Simulation summary

crystal	case	theory	remark	initial-state O 1s binding-energy shift (relative to its element's mean in the defect-free film) [eV]	initial-state O 1s binding-energy shift (relative to the same atom without the defect) [eV]
amorphous InGaZnO4	O atom (bonded to 2 In, 1 Ga and 1 Zn; 3.86 Å from the defect) at interstitial H (charge -1; as a hydroxyl; nearest metals Zn at 2.4 Å, Zn at 2.5 Å, In at 2.6 Å, Zn at 3.0 Å and Ga at 3.4 Å)	r2SCAN meta-GGA	not checked against measurements; a learned potential made the glass; metals trap two of the electrons, and in HSE06 such forms are almost never as stable as charge +1; without the cell's charged background, about 0.2 eV higher per unit of positive charge; with the core hole its sign may differ	0.07	-0.41